First-principles data

PbAu2Cl8 (space group I422, no. 97)
functional: r2SCAN+rVV10 shifted to the HSE06 gap
refractive index at 589 nm (across c): 2.28
refractive index at 589 nm (along c): 2.51

Fe4O(PO4)2 (space group P21/c, no. 14)
functional: r2SCAN+U
electrons per atom (filled shells, Fe 3d): 6.2
band centre from the valence band top (filled shells, Fe 3d): -3.55 eV
electrons per atom (filled shells, P 3p): 1.0
band centre from the valence band top (filled shells, P 3p): -7.19 eV
electrons per atom (filled shells, O 2p): 5.1
band centre from the valence band top (filled shells, O 2p): -4.90 eV

Sr4Th3PuN8 (space group R-3m, no. 166)
functional: r2SCAN
hole mass (in the ab plane): 0.48 m_e
hole mass (along c): 1.8 m_e

C8H10 (space group P21/c, no. 14)
functional: HSE06
computed least direct gap: 5.27 eV
computed band gap with spin-orbit coupling: 5.24 eV